compound & space group & system & functional & remark & result \\
\hline
monoclinic RhGaBr6 & C2, #5 & - & PBEsol+DMFT & - & computed band gap Eg 1.82 eV \\
CsOsF6 & R-3m & - & WC & without LO-TO splitting & top zone-centre optical mode 666 cm-1 \\
tetragonal Sc2FeCuCo4C2 & I4/mmm, #139 & - & DFT-HSE06 & - & softest optical mode frequency at q = 0 (negative if unstable) 84.05 cm-1 \\
tetragonal In5GaS8 & I-4, #82 & at 6 GPa & DFT (LDA) & - & DOS within ~0.4 eV of EF 0.199 states/eV per atom \\